Relaxed structures from a DFT study of these cases:
- MoCl5 adsorbed on a full inhibitor layer of ethanol (bound by EtOH → C2H5O* + ½ H2; 5.4 per nm²) on bare Co(0001)
- the reaction MoCl5 → MoCl4* + Cl* at a full inhibitor layer of ethanol (bound by EtOH → C2H5O* + ½ H2; 5.4 per nm²) on bare Co(0001)
- the reaction [C2H5O]* + MoCl5 → Cl* + [C2H5O]MoCl4* at a full inhibitor layer of ethanol (bound by EtOH → C2H5O* + ½ H2; 5.4 per nm²) on bare Co(0001)
- the reaction MoCl5 → MoCl5* (between the inhibitors) at a full inhibitor layer of ethanol (bound by EtOH → C2H5O* + ½ H2; 5.4 per nm²) on bare Co(0001)
- MoCl5 adsorbed on a full inhibitor layer of ethanol (bound by EtOH → C2H5O* + ½ H2; 5.4 per nm²), less one molecule per cell, on bare Co(0001)
- the reaction [C2H5O]* + MoCl5 → Cl* + [C2H5O]MoCl4* at a full inhibitor layer of ethanol (bound by EtOH → C2H5O* + ½ H2; 5.4 per nm²), less one molecule per cell, on bare Co(0001)

They can include metastable forms and reference structures, such as a clean host or a free molecule. Learned potentials proposed many of the starting structures, and made any amorphous part.

A slab (C16Cl5Co112H40MoO8, net moment 204.9 μB), relaxed in r2SCAN+rVV10 with the first 56 atoms held:
182
Lattice="13.0347 0 0 -6.5174 11.2884 0 0 0 27.5" pbc="T T F"
Co 3.724 0.537 6
Co 10.242 0.537 6
Co -0.466 1.344 6
Co 6.052 1.344 6
Co 1.862 2.15 6
Co 8.38 2.15 6
Co 4.19 2.957 6
Co 10.707 2.957 6
Co 0 3.763 6
Co 6.517 3.763 6
Co 2.328 4.569 6
Co 8.845 4.569 6
Co -1.862 5.375 6
Co 4.655 5.375 6
Co 0.465 6.182 6
Co 6.983 6.182 6
Co -3.724 6.988 6
Co 2.793 6.988 6
Co -1.397 7.794 6
Co 5.121 7.794 6
Co 0.931 8.601 6
Co 7.448 8.601 6
Co -3.259 9.407 6
Co 3.259 9.407 6
Co -0.931 10.213 6
Co 5.586 10.213 6
Co -5.121 11.02 6
Co 1.397 11.02 6
Co 5.121 0.269 8.001
Co 11.638 0.269 8.001
Co 0.931 1.075 8.001
Co 7.448 1.075 8.001
Co 3.259 1.881 8.001
Co 9.776 1.881 8.001
Co -0.931 2.688 8.001
Co 5.586 2.688 8.001
Co 1.397 3.494 8.001
Co 7.914 3.494 8.001
Co 3.724 4.3 8.001
Co 10.242 4.3 8.001
Co -0.465 5.107 8.001
Co 6.052 5.107 8.001
Co 1.862 5.913 8.001
Co 8.38 5.913 8.001
Co -2.328 6.719 8.001
Co 4.19 6.719 8.001
Co 0 7.526 8.001
Co 6.517 7.526 8.001
Co -4.19 8.332 8.001
Co 2.328 8.332 8.001
Co -1.862 9.138 8.001
Co 4.655 9.138 8.001
Co 0.466 9.945 8.001
Co 6.983 9.945 8.001
Co -3.724 10.751 8.001
Co 2.793 10.751 8.001
Co 10.251 0.547 10.045
Co 3.71 0.564 10.027
Co -0.449 1.341 10.044
Co 6.07 1.355 10.042
Co 10.72 2.957 10.045
Co 0.026 3.784 10.041
Co 8.846 4.569 10.043
Co -1.855 5.383 10.041
Co 4.664 5.389 10.041
Co 0.454 6.21 10.02
Co 6.99 6.194 10.041
Co -3.709 6.988 10.04
Co 2.814 6.998 10.043
Co -3.232 9.432 10.044
Co 1.408 11.032 10.041
Co 8.398 2.147 10.109
Co 1.863 2.161 10.106
Co 4.207 2.962 10.068
Co 6.54 3.789 10.077
Co 2.342 4.565 10.068
Co -1.395 7.806 10.102
Co 5.138 7.791 10.115
Co 0.951 8.609 10.068
Co 7.46 8.606 10.051
Co 3.284 9.434 10.077
Co -0.913 10.211 10.067
Co 5.593 10.212 10.055
Co -5.111 11.024 10.056
Co 5.072 0.285 11.904
Co -0.87 2.702 11.921
Co 1.813 5.929 11.905
Co -4.129 8.349 11.919
Co 11.642 0.251 11.982
Co 0.889 1.107 12.029
Co 3.3 1.912 12.041
Co 9.831 1.937 12.049
Co 5.629 2.712 12.004
Co 10.212 4.264 11.986
Co -0.415 5.113 12.006
Co 5.978 5.119 12.025
Co 8.388 5.894 11.973
Co -2.372 6.758 12.026
Co 0.043 7.555 12.034
Co 2.375 8.355 11.999
Co 6.959 9.914 12.016
Co -3.674 10.758 12.037
Co 2.723 10.762 12.03
Co 7.391 1.056 12.053
Co 1.407 3.513 12.114
Co 7.95 3.47 12.054
Co 3.735 4.321 12.065
Co 4.131 6.701 12.065
Co 6.574 7.588 12.052
Co 4.69 9.116 12.062
Co -1.851 9.158 12.106
Co 0.479 9.966 12.071
O -1.868 5.356 13.317
O 10.268 0.514 13.388
O 6.954 2.435 13.431
O 7.02 6.157 13.358
O -0.43 8.841 13.45
O -5.122 11.023 13.364
O 2.835 3.207 13.461
O 3.688 8.087 13.45
H -1.047 3.182 14.456
H 1.746 6.682 14.608
C 10.694 0.296 14.745
H 5.048 1.017 14.664
C -1.759 5.17 14.74
C 7.406 5.965 14.737
C 6.656 2.434 14.834
H 10.254 3.287 14.833
H 7.846 4.966 14.816
C 3.3 8.144 14.83
H 4.617 10.582 14.786
C -5.141 10.991 14.802
C 2.941 3.181 14.898
C -0.448 8.746 14.89
H -4.643 8.91 14.945
H 6.655 9.248 14.947
H 6.625 0.299 14.996
H 11.485 1.02 14.963
H 6.018 3.299 15.04
H 8.186 6.694 14.975
H -2.518 8.23 15.037
H 2.633 9.004 14.95
H 0.602 0.399 15.138
C -1.796 3.702 15.066
H -0.819 5.627 15.058
H 3.3 6.023 15.134
H -2.194 9.972 15.126
H 2.344 0.074 15.154
C 5.979 1.147 15.227
H 3.327 2.2 15.185
H 3.684 3.93 15.186
H 1.197 4.399 15.21
H -2.58 5.714 15.218
C 2.619 6.866 15.245
H -0.096 7.749 15.166
H 0.901 2.657 15.299
H 0.269 9.476 15.278
C -5.408 9.599 15.307
H 7.592 2.573 15.378
H 5.432 5.429 15.385
H 4.197 8.325 15.43
C -1.831 8.986 15.426
H 2.204 11.095 15.443
C 1.61 3.447 15.549
H 5.842 7.138 15.616
C 9.564 0.438 15.731
C 6.231 6.121 15.661
H 9.228 1.471 15.802
H -1.576 3.517 16.121
H 5.752 1.139 16.296
H 2.287 6.919 16.285
H -5.397 9.569 16.399
H -1.844 8.905 16.514
H 1.711 3.483 16.636
H 9.903 0.137 16.725
H 6.549 5.92 16.685
Cl 8.742 4.014 17.395
Cl -0.808 6.235 17.732
Cl -3.937 7.218 17.803
Mo -2.73 5.267 18.523
Cl -1.507 3.276 18.904
Cl -3.163 5.633 20.677

A slab (C16Cl5Co112H40MoO8, net moment 205 μB), relaxed in r2SCAN+rVV10 with the first 56 atoms held:
182
Lattice="13.0347 0 0 -6.5174 11.2884 0 0 0 27.5" pbc="T T F"
Co 3.724 0.537 6
Co 10.242 0.537 6
Co -0.466 1.344 6
Co 6.052 1.344 6
Co 1.862 2.15 6
Co 8.38 2.15 6
Co 4.19 2.957 6
Co 10.707 2.957 6
Co 0 3.763 6
Co 6.517 3.763 6
Co 2.328 4.569 6
Co 8.845 4.569 6
Co -1.862 5.375 6
Co 4.655 5.375 6
Co 0.465 6.182 6
Co 6.983 6.182 6
Co -3.724 6.988 6
Co 2.793 6.988 6
Co -1.397 7.794 6
Co 5.121 7.794 6
Co 0.931 8.601 6
Co 7.448 8.601 6
Co -3.259 9.407 6
Co 3.259 9.407 6
Co -0.931 10.213 6
Co 5.586 10.213 6
Co -5.121 11.02 6
Co 1.397 11.02 6
Co 5.121 0.269 8.001
Co 11.638 0.269 8.001
Co 0.931 1.075 8.001
Co 7.448 1.075 8.001
Co 3.259 1.881 8.001
Co 9.776 1.881 8.001
Co -0.931 2.688 8.001
Co 5.586 2.688 8.001
Co 1.397 3.494 8.001
Co 7.914 3.494 8.001
Co 3.724 4.3 8.001
Co 10.242 4.3 8.001
Co -0.465 5.107 8.001
Co 6.052 5.107 8.001
Co 1.862 5.913 8.001
Co 8.38 5.913 8.001
Co -2.328 6.719 8.001
Co 4.19 6.719 8.001
Co 0 7.526 8.001
Co 6.517 7.526 8.001
Co -4.19 8.332 8.001
Co 2.328 8.332 8.001
Co -1.862 9.138 8.001
Co 4.655 9.138 8.001
Co 0.466 9.945 8.001
Co 6.983 9.945 8.001
Co -3.724 10.751 8.001
Co 2.793 10.751 8.001
Co 10.25 0.547 10.047
Co 3.709 0.564 10.026
Co -0.45 1.34 10.041
Co 6.071 1.354 10.042
Co 10.719 2.957 10.046
Co 0.026 3.784 10.04
Co 8.847 4.569 10.043
Co -1.855 5.382 10.041
Co 4.663 5.387 10.039
Co 0.453 6.21 10.019
Co 6.99 6.194 10.04
Co -3.709 6.988 10.038
Co 2.815 6.997 10.043
Co -3.232 9.432 10.043
Co 1.407 11.03 10.042
Co 8.398 2.145 10.11
Co 1.863 2.16 10.106
Co 4.207 2.961 10.068
Co 6.539 3.788 10.076
Co 2.34 4.564 10.067
Co -1.394 7.805 10.102
Co 5.137 7.789 10.117
Co 0.951 8.608 10.068
Co 7.46 8.605 10.051
Co 3.284 9.433 10.076
Co -0.914 10.21 10.065
Co 5.593 10.211 10.056
Co -5.111 11.022 10.055
Co 5.073 0.285 11.903
Co -0.868 2.702 11.92
Co 1.814 5.928 11.904
Co -4.128 8.351 11.919
Co 11.642 0.252 11.982
Co 0.89 1.109 12.025
Co 3.303 1.912 12.045
Co 5.629 2.71 12.004
Co 10.215 4.264 11.991
Co -0.414 5.113 12.009
Co 5.977 5.118 12.025
Co 8.389 5.894 11.972
Co -2.372 6.76 12.023
Co 0.046 7.555 12.038
Co 2.375 8.353 11.996
Co 6.96 9.914 12.022
Co -3.673 10.759 12.039
Co 2.723 10.762 12.031
Co 7.39 1.056 12.06
Co 9.832 1.938 12.053
Co 1.406 3.513 12.117
Co 7.951 3.472 12.051
Co 3.735 4.321 12.063
Co 4.129 6.701 12.073
Co 6.574 7.589 12.053
Co 4.69 9.116 12.062
Co -1.851 9.159 12.108
Co 0.478 9.968 12.071
O -1.869 5.367 13.316
O 10.267 0.515 13.388
O 6.959 2.448 13.429
O 7.021 6.158 13.353
O -0.429 8.843 13.447
O -5.122 11.032 13.361
O 2.835 3.21 13.459
O 3.689 8.097 13.451
H -1.017 3.227 14.488
H 1.766 6.695 14.632
C 10.711 0.336 14.746
H 5.094 1.033 14.719
C -1.758 5.207 14.742
C 7.411 6.015 14.737
C 6.669 2.49 14.834
H 7.867 5.027 14.847
C 3.291 8.191 14.827
H 4.645 10.629 14.808
C -5.134 11.038 14.799
H 11.495 1.075 14.934
C 2.964 3.22 14.895
H 10.282 3.312 14.859
H 8.179 6.764 14.948
C -0.436 8.783 14.891
H 2.612 9.045 14.913
H 6.013 3.348 15.012
H -4.643 8.958 14.995
H 6.656 9.303 14.991
H 2.356 0.124 15.135
H 6.688 0.363 15.075
H 0.615 0.457 15.12
C -1.775 3.743 15.089
H -0.824 5.681 15.052
H -2.508 8.282 15.078
H -2.174 10.025 15.102
H 3.364 2.249 15.198
H 3.706 3.981 15.151
H 1.217 4.431 15.204
H -2.587 5.748 15.212
H 3.32 6.083 15.217
H -0.089 7.791 15.187
C 6.022 1.203 15.275
C 2.623 6.919 15.278
H 0.289 9.519 15.253
C -5.405 9.659 15.339
H 0.936 2.691 15.35
H 7.605 2.669 15.367
H 5.465 5.44 15.438
H 4.181 8.403 15.427
C -1.813 9.047 15.431
H 5.801 7.177 15.536
H 2.261 11.084 15.524
C 1.644 3.493 15.562
C 9.591 0.492 15.74
H 9.199 1.508 15.733
C 6.235 6.184 15.656
H -1.557 3.577 16.147
H 5.799 1.23 16.344
H 2.269 7.009 16.308
H -5.392 9.659 16.431
H -1.814 9.004 16.521
H 1.766 3.562 16.645
H 9.964 0.294 16.747
H 6.565 6.07 16.689
Cl 8.741 4.063 17.414
Cl -0.81 6.279 17.733
Cl -3.933 7.272 17.772
Mo -2.737 5.329 18.533
Cl -1.523 3.345 18.958
Cl -3.185 5.739 20.676

A slab (C16Cl5Co112H40MoO8, net moment 207.2 μB), relaxed in r2SCAN+rVV10 with the first 56 atoms held:
182
Lattice="13.0347 0 0 -6.5174 11.2884 0 0 0 27.5" pbc="T T F"
Co 3.724 0.537 6
Co 10.242 0.537 6
Co -0.466 1.344 6
Co 6.052 1.344 6
Co 1.862 2.15 6
Co 8.38 2.15 6
Co 4.19 2.957 6
Co 10.707 2.957 6
Co 0 3.763 6
Co 6.517 3.763 6
Co 2.328 4.569 6
Co 8.845 4.569 6
Co -1.862 5.375 6
Co 4.655 5.375 6
Co 0.465 6.182 6
Co 6.983 6.182 6
Co -3.724 6.988 6
Co 2.793 6.988 6
Co -1.397 7.794 6
Co 5.121 7.794 6
Co 0.931 8.601 6
Co 7.448 8.601 6
Co -3.259 9.407 6
Co 3.259 9.407 6
Co -0.931 10.213 6
Co 5.586 10.213 6
Co -5.121 11.02 6
Co 1.397 11.02 6
Co 5.121 0.269 8.001
Co 11.638 0.269 8.001
Co 0.931 1.075 8.001
Co 7.448 1.075 8.001
Co 3.259 1.881 8.001
Co 9.776 1.881 8.001
Co -0.931 2.688 8.001
Co 5.586 2.688 8.001
Co 1.397 3.494 8.001
Co 7.914 3.494 8.001
Co 3.724 4.3 8.001
Co 10.242 4.3 8.001
Co -0.465 5.107 8.001
Co 6.052 5.107 8.001
Co 1.862 5.913 8.001
Co 8.38 5.913 8.001
Co -2.328 6.719 8.001
Co 4.19 6.719 8.001
Co 0 7.526 8.001
Co 6.517 7.526 8.001
Co -4.19 8.332 8.001
Co 2.328 8.332 8.001
Co -1.862 9.138 8.001
Co 4.655 9.138 8.001
Co 0.466 9.945 8.001
Co 6.983 9.945 8.001
Co -3.724 10.751 8.001
Co 2.793 10.751 8.001
Co 3.741 0.558 10.031
Co -0.461 1.348 10.026
Co 4.181 2.964 10.032
Co 6.54 3.793 10.013
Co 8.861 4.58 10.026
Co 4.663 5.38 10.043
Co 0.459 6.156 10.023
Co -3.7 6.986 10.031
Co -1.404 7.826 9.995
Co 7.453 8.611 10.037
Co 0.988 8.675 10.015
Co -3.239 9.435 10.045
Co -5.107 11.023 10.037
Co 10.225 0.555 10.074
Co 6.078 1.351 10.06
Co 1.848 2.17 10.1
Co 8.399 2.153 10.099
Co 10.711 2.947 10.051
Co 0.032 3.796 10.125
Co 2.333 4.563 10.101
Co -1.809 5.379 10.074
Co 7.003 6.185 10.058
Co 2.763 7.009 10.088
Co 5.127 7.788 10.069
Co 3.279 9.418 10.114
Co -0.896 10.195 10.118
Co 5.593 10.217 10.055
Co 1.399 11.053 10.159
Co 0.042 7.595 11.799
Co -0.925 2.67 11.95
Co 5.587 2.777 11.87
Co 10.244 4.325 11.914
Co -4.156 8.343 11.883
Co 5.1 0.304 11.989
Co 11.633 0.255 11.961
Co 0.903 1.043 11.97
Co 3.275 1.907 12
Co 7.902 3.543 11.965
Co 3.713 4.329 12.042
Co 6.055 5.116 12.016
Co 1.772 5.917 11.985
Co 8.43 5.932 11.997
Co 4.142 6.644 11.99
Co -2.281 6.716 11.957
Co 6.57 7.545 11.999
Co -1.885 9.116 12.039
Co 4.702 9.094 12.029
Co 6.969 9.904 12.008
Co 2.799 10.73 12.049
Co -3.667 10.786 12.015
Co 7.385 1.107 12.163
Co 9.804 1.958 12.175
Co 1.429 3.399 12.249
Co 2.388 8.349 12.254
Co 0.492 9.98 12.289
Co -0.455 5.122 12.476
O -5.093 11.024 13.398
O 6.265 0.153 13.521
O 10.334 0.386 13.499
O 8.342 2.471 13.505
O 3.134 3.156 13.533
O 7.245 6.387 13.51
O 4.06 7.863 13.492
O -0.171 3.426 13.571
Cl -2.225 5.833 14.135
Mo -0.508 7.642 14.162
H -4.547 7.894 14.195
Cl 1.271 5.898 14.282
Cl -2.374 9.2 14.306
Cl 1.409 9.193 14.356
C 7.603 7.341 14.536
H 4.408 9.975 14.465
H 12.037 0.035 14.6
H 4.249 1.845 14.645
H 6.79 8.069 14.619
C 4.461 11.051 14.625
C 1.738 0.177 14.73
C 3.921 2.884 14.709
H 11.226 2.907 14.678
H 4.813 3.517 14.657
H 9.45 3.733 14.664
H 2.817 0.348 14.771
C 6.509 0.645 14.847
H 6.281 1.703 14.789
C -0.727 2.94 14.808
C 8.701 2.95 14.808
H 3.731 5.539 14.783
H 5.459 5.896 14.788
H 1.254 1.144 14.879
H -0.398 1.904 14.915
C 4.171 7.618 14.909
H 7.582 0.548 15.027
H 6.996 4.243 15.044
C 4.498 6.18 15.209
H 9.174 2.125 15.339
H 4.943 8.282 15.311
H 3.221 7.895 15.37
C 7.58 3.538 15.639
H -4.58 9.581 15.744
H 6.801 10.22 15.749
H 8.733 6.036 15.824
C -5.177 10.486 15.806
H 4.668 0.113 15.881
C 7.909 6.744 15.888
C 5.748 0.017 15.99
C 10.396 0.095 15.979
C 3.191 3.113 16.008
H -0.755 4.741 16.038
H 2.805 11.19 16.013
H 2.376 2.402 16.143
H 6.921 2.797 16.082
C -0.375 3.722 16.051
H 2.788 4.122 16.073
H -0.532 10.253 16.141
H 0.697 3.767 16.217
H 10.591 1.126 16.276
H 4.515 6.027 16.292
H 7.044 6.255 16.332
H 8.034 4.091 16.462
Cl -0.483 7.506 16.583
H 8.226 7.549 16.556
H 4.351 10.733 16.721
H 3.896 2.973 16.833
H -4.995 10.943 16.783
H 6.043 0.558 16.896
H -0.828 3.204 16.903

A slab (C16Cl5Co112H40MoO8, net moment 206.2 μB), relaxed in r2SCAN+rVV10 with the first 56 atoms held:
182
Lattice="13.0347 0 0 -6.5174 11.2884 0 0 0 27.5" pbc="T T F"
Co 3.724 0.537 6
Co 10.242 0.537 6
Co -0.466 1.344 6
Co 6.052 1.344 6
Co 1.862 2.15 6
Co 8.38 2.15 6
Co 4.19 2.957 6
Co 10.707 2.957 6
Co 0 3.763 6
Co 6.517 3.763 6
Co 2.328 4.569 6
Co 8.845 4.569 6
Co -1.862 5.375 6
Co 4.655 5.375 6
Co 0.465 6.182 6
Co 6.983 6.182 6
Co -3.724 6.988 6
Co 2.793 6.988 6
Co -1.397 7.794 6
Co 5.121 7.794 6
Co 0.931 8.601 6
Co 7.448 8.601 6
Co -3.259 9.407 6
Co 3.259 9.407 6
Co -0.931 10.213 6
Co 5.586 10.213 6
Co -5.121 11.02 6
Co 1.397 11.02 6
Co 5.121 0.269 8.001
Co 11.638 0.269 8.001
Co 0.931 1.075 8.001
Co 7.448 1.075 8.001
Co 3.259 1.881 8.001
Co 9.776 1.881 8.001
Co -0.931 2.688 8.001
Co 5.586 2.688 8.001
Co 1.397 3.494 8.001
Co 7.914 3.494 8.001
Co 3.724 4.3 8.001
Co 10.242 4.3 8.001
Co -0.465 5.107 8.001
Co 6.052 5.107 8.001
Co 1.862 5.913 8.001
Co 8.38 5.913 8.001
Co -2.328 6.719 8.001
Co 4.19 6.719 8.001
Co 0 7.526 8.001
Co 6.517 7.526 8.001
Co -4.19 8.332 8.001
Co 2.328 8.332 8.001
Co -1.862 9.138 8.001
Co 4.655 9.138 8.001
Co 0.466 9.945 8.001
Co 6.983 9.945 8.001
Co -3.724 10.751 8.001
Co 2.793 10.751 8.001
Co 10.246 0.545 10.042
Co 3.707 0.574 10.017
Co -0.448 1.347 10.04
Co 6.061 1.359 10.034
Co 10.718 2.963 10.046
Co 0.029 3.792 10.033
Co 8.853 4.568 10.034
Co 4.668 5.393 10.035
Co 0.452 6.21 10.011
Co 6.99 6.192 10.033
Co 5.6 10.217 10.048
Co -5.118 11.026 10.045
Co 1.413 11.026 10.033
Co 8.403 2.147 10.09
Co 1.867 2.161 10.103
Co 4.218 2.965 10.08
Co 6.54 3.782 10.088
Co 2.348 4.569 10.053
Co -1.853 5.396 10.061
Co -3.707 6.987 10.062
Co 2.81 7.01 10.052
Co 5.144 7.792 10.091
Co 0.958 8.604 10.059
Co 7.469 8.613 10.056
Co -3.225 9.435 10.077
Co 3.277 9.429 10.087
Co -0.916 10.199 10.059
Co -1.409 7.808 10.15
Co 5.067 0.268 11.895
Co -0.866 2.705 11.908
Co 1.821 5.927 11.894
Co -4.16 8.345 11.935
Co 11.637 0.255 11.963
Co 7.383 1.048 11.994
Co 0.895 1.12 12.026
Co 9.845 1.932 12.048
Co 7.967 3.455 12.041
Co 10.226 4.267 12.001
Co -0.409 5.115 12.017
Co 5.976 5.1 12.023
Co 8.367 5.851 11.955
Co 4.136 6.702 12.047
Co 0.058 7.547 12.01
Co 6.571 7.571 12.039
Co 4.708 9.121 12.018
Co 6.969 9.924 12.036
Co 0.482 9.981 12.044
Co -3.684 10.812 12
Co 2.743 10.76 12.025
Co 3.315 1.932 12.055
Co 5.639 2.705 12.058
Co 1.408 3.51 12.078
Co 3.737 4.331 12.053
Co -2.384 6.739 12.126
Co 2.384 8.351 12.062
Co -1.846 9.183 12.285
O 10.186 0.542 13.436
O 7.066 2.373 13.431
O -1.815 5.276 13.38
O 6.997 6.14 13.372
O 3.827 8.094 13.439
O -5.103 11.062 13.391
O 2.8 3.263 13.46
O -0.25 8.815 13.465
Cl -3.177 8.152 13.991
H 11.795 1.141 14.549
H 4.99 10.698 14.536
C 11.01 0.385 14.604
H 8.295 5.187 14.646
H 2.929 0.273 14.687
C 7.447 5.879 14.717
C -4.579 11.091 14.733
H 5.486 0.716 14.805
C 7.197 2.022 14.815
H 1.468 5.123 14.806
C -1.787 5.238 14.812
C 4.117 8.1 14.841
H 7.952 1.235 14.876
H -1.444 3.12 14.911
C 2.786 3.433 14.882
C -0.099 8.6 14.878
H 1.844 9.491 14.867
H 9.894 3.585 15.015
H 0.203 7.557 15.019
H 5.194 7.941 14.954
H -4.436 10.057 15.047
H 0.653 3.585 15.075
H 5.912 4.425 15.054
H -0.787 5.539 15.135
H 3.521 6.069 15.103
H 7.805 6.818 15.138
H 3.685 3.988 15.163
H -2.496 5.976 15.187
H 3.886 9.091 15.239
H 0.763 1.509 15.32
H 2.845 2.444 15.345
H 5.142 2.368 15.332
C -2.13 3.864 15.321
C 1.543 4.163 15.322
C 5.876 1.564 15.377
H 7.573 2.897 15.354
H -1.071 8.739 15.354
C 0.919 9.551 15.443
H 0.55 10.573 15.389
H 2.251 7.241 15.466
C 6.355 5.283 15.564
C 3.318 7.042 15.551
C 1.045 0.529 15.705
H 5.576 6.01 15.773
C 10.252 0.507 15.904
H -6.368 11.241 15.925
H 9.835 1.505 16.032
H 2.927 11.067 15.969
H 5.985 1.256 16.419
H -2.069 3.841 16.411
H 1.563 4.341 16.401
H 6.771 4.957 16.52
H 1.127 9.312 16.489
H 1.587 0.673 16.644
H 3.583 7.009 16.61
H 10.94 0.319 16.733
Cl 6.789 8.608 17.1
Cl -2.375 10.212 17.34
Cl -3.345 6.643 17.687
Mo -4.09 8.778 17.936
Cl -4.374 9.275 20.115

A slab (C16Cl5Co112H40MoO8, net moment 206.1 μB), relaxed in r2SCAN+rVV10 with the first 56 atoms held:
182
Lattice="13.0347 0 0 -6.5174 11.2884 0 0 0 27.5" pbc="T T F"
Co 3.724 0.537 6
Co 10.242 0.537 6
Co -0.466 1.344 6
Co 6.052 1.344 6
Co 1.862 2.15 6
Co 8.38 2.15 6
Co 4.19 2.957 6
Co 10.707 2.957 6
Co 0 3.763 6
Co 6.517 3.763 6
Co 2.328 4.569 6
Co 8.845 4.569 6
Co -1.862 5.375 6
Co 4.655 5.375 6
Co 0.465 6.182 6
Co 6.983 6.182 6
Co -3.724 6.988 6
Co 2.793 6.988 6
Co -1.397 7.794 6
Co 5.121 7.794 6
Co 0.931 8.601 6
Co 7.448 8.601 6
Co -3.259 9.407 6
Co 3.259 9.407 6
Co -0.931 10.213 6
Co 5.586 10.213 6
Co -5.121 11.02 6
Co 1.397 11.02 6
Co 5.121 0.269 8.001
Co 11.638 0.269 8.001
Co 0.931 1.075 8.001
Co 7.448 1.075 8.001
Co 3.259 1.881 8.001
Co 9.776 1.881 8.001
Co -0.931 2.688 8.001
Co 5.586 2.688 8.001
Co 1.397 3.494 8.001
Co 7.914 3.494 8.001
Co 3.724 4.3 8.001
Co 10.242 4.3 8.001
Co -0.465 5.107 8.001
Co 6.052 5.107 8.001
Co 1.862 5.913 8.001
Co 8.38 5.913 8.001
Co -2.328 6.719 8.001
Co 4.19 6.719 8.001
Co 0 7.526 8.001
Co 6.517 7.526 8.001
Co -4.19 8.332 8.001
Co 2.328 8.332 8.001
Co -1.862 9.138 8.001
Co 4.655 9.138 8.001
Co 0.466 9.945 8.001
Co 6.983 9.945 8.001
Co -3.724 10.751 8.001
Co 2.793 10.751 8.001
Co 3.726 0.576 10.039
Co -0.448 1.346 10.043
Co 6.067 1.353 10.044
Co 10.713 2.964 10.05
Co 0.02 3.787 10.042
Co 6.529 3.774 10.049
Co 8.861 4.578 10.035
Co 4.663 5.392 10.041
Co 0.451 6.206 10.012
Co 6.991 6.183 10.044
Co 7.477 8.607 10.039
Co 5.596 10.223 10.04
Co -5.102 11.035 10.044
Co 10.258 0.556 10.053
Co 8.393 2.142 10.068
Co 1.861 2.163 10.1
Co 4.207 2.967 10.093
Co 2.342 4.568 10.052
Co -1.853 5.395 10.064
Co -3.705 6.984 10.071
Co 2.812 7.004 10.051
Co -1.408 7.81 10.147
Co 5.144 7.794 10.082
Co 0.954 8.612 10.054
Co -3.222 9.434 10.08
Co 3.276 9.434 10.075
Co -0.924 10.214 10.092
Co 1.4 11.034 10.057
Co -0.887 2.7 11.915
Co 7.946 3.49 11.926
Co 1.821 5.927 11.895
Co -4.154 8.342 11.942
Co 5.061 0.272 11.981
Co 11.651 0.258 11.995
Co 0.878 1.103 12.038
Co 7.448 1.076 12.042
Co 3.251 1.932 12.024
Co 9.776 1.938 12.048
Co 5.609 2.764 12.02
Co 10.222 4.263 12.009
Co -0.414 5.116 12.028
Co 5.999 5.086 12.037
Co 8.376 5.87 11.984
Co 0.06 7.554 12.005
Co 6.565 7.576 12.007
Co 2.403 8.343 12.037
Co 4.707 9.121 12.015
Co 0.51 9.948 12.031
Co 6.966 9.921 11.982
Co -3.672 10.793 12.013
Co 2.751 10.759 12.005
Co 1.387 3.518 12.089
Co 3.716 4.335 12.061
Co -2.374 6.738 12.128
Co 4.152 6.693 12.053
Co -1.809 9.153 12.279
O 10.275 0.522 13.372
O 5.969 1.349 13.372
O -1.836 5.268 13.395
O 7.004 6.199 13.361
O 3.807 8.095 13.445
O -5.12 10.997 13.368
O 2.795 3.272 13.474
O -0.175 8.849 13.505
Cl -3.133 8.206 13.999
H 3.58 0.958 14.536
H 1.3 5.084 14.724
C 10.41 0.409 14.79
C 5.677 1.364 14.777
H 10.01 3.298 14.815
C -1.984 5.172 14.815
C 7.154 6.229 14.788
H -0.053 7.285 14.829
C 0.245 8.338 14.784
H 1.338 8.369 14.785
H 6.827 9.976 14.785
C -5.377 10.689 14.753
H -1.952 10.812 14.789
H -1.265 3.159 14.88
C 2.853 3.604 14.869
H 7.806 4.183 14.912
C 3.977 8.232 14.859
H 0.064 1.232 14.997
H 3.689 4.291 15.012
H 8.115 6.692 15.018
H 5.005 8.56 15.042
H 4.447 10.781 15.004
H 1.909 10.917 15.026
C 4.438 0.565 15.085
H 11.011 1.246 15.143
H 5.563 2.406 15.086
H -2.864 5.751 15.104
C -2.119 3.736 15.243
H 6.072 4.417 15.169
H 4.351 6.158 15.194
H 6.376 6.878 15.196
H 3.306 9.024 15.208
H -4.496 10.186 15.157
H 6.538 0.952 15.304
H 8.566 1.377 15.267
H 0.746 3.494 15.256
C 1.557 4.216 15.339
H -1.112 5.638 15.285
C 9.057 0.418 15.447
H 3.072 2.695 15.432
C 7.059 4.842 15.366
H 2.661 6.63 15.413
C 0.808 0.643 15.538
C 3.692 6.94 15.574
H 1.69 1.261 15.694
H -1.395 9.001 16.033
C -0.311 9.083 15.971
H -0.033 10.136 15.95
H 4.223 0.592 16.156
H 10.871 3.662 16.333
H 1.642 4.529 16.383
H 7.226 4.873 16.446
H 9.147 0.266 16.526
H 0.406 0.368 16.515
H 3.868 7.055 16.645
H 0.106 8.645 16.882
Cl 6.284 8.759 17.508
Cl -3.432 6.878 17.584
Cl -3.374 10.289 18.134
Mo -4.729 8.501 18.555
Cl 7.561 8.197 20.678
